Computed values

Compound & Space group & Method & Vibrational free energy (50 K) [meV/atom] & Vibrational free energy (100 K) [meV/atom] & Vibrational free energy (200 K) [meV/atom] & Vibrational free energy (298 K) [meV/atom] & Vibrational free energy (600 K) [meV/atom] & Vibrational free energy (1000 K) [meV/atom] \\
\hline
K4CdBr6 & R-3c & r²SCAN+rVV10 & 16 & 8 & -23 & -67 & -244 & -539 \\
BaSr$_{2}$CaTe$_{4}$ & P2/m & r²SCAN+rVV10 & 17 & 10 & -20 & -62 & -235 & -523 \\
Zr3Zn3C & Fd-3m & r2SCAN & 38 & 36 & 19 & -7 & -129 & -349 \\
MgZnSnSe$_{4}$ & I$\bar{4}$ & r²SCAN+rVV10 & 28 & 23 & 1 & -32 & -177 & -428 \\
BaNi$_{2}$(PO$_{4}$)$_{2}$ & R$\bar{3}$ & r²SCAN+U & 85 & 83 & 75 & 60 & -17 & -173 \\
BaAs & P$\bar{6}$2m & r²SCAN+rVV10 & 18 & 11 & -18 & -59 & -228 & -512 \\
CsEr2Ag3Te5 & Cmcm & r²SCAN+rVV10 & 15 & 6 & -28 & -73 & -256 & -559 \\
Na$_{8}$TiAs$_{4}$ & Fd$\bar{3}$m & r2SCAN & 27 & 23 & 3 & -29 & -171 & -417 \\
Y$_{2}$NiB$_{4}$O$_{10}$ & P2$_{1}$/c & r²SCAN+U & 104 & 103 & 99 & 90 & 33 & -92 \\
SrMgAsF & P4/nmm & r2SCAN & 35 & 32 & 15 & -12 & -138 & -363 \\
Sb$_{2}$TeSe$_{2}$ & R3m & r²SCAN+rVV10 & 17 & 10 & -20 & -61 & -234 & -522 \\
body-centered tetragonal In & - & r2SCAN & 7 & -6 & -50 & -105 & -320 & -666 \\